DFT results

[rev-vdW-DF2] N(CH3)2 on the Co/Si-terminated (110) surface of CoSi2 (remark: this method missed its lab check): formation energy (against CH4(g), NH3(g) and H2(g)) = 0.66 eV
[GGA-PBEsol] uncovered (110) face of tungsten, band of the bend of NH bonded to C and two W (mixed with the bend of CH bonded to two C and W; the higher in wavenumber of 2 such; 2 modes per cell) at the reacting site after the step aniline → NHPh* + H* (aniline dissociates at a bond to H), lateral cell size 1.1 nm² (remark: not checked against measurements; the product may have lower forms): infrared intensity (per cell, field normal to the surface) = 3.2 km/mol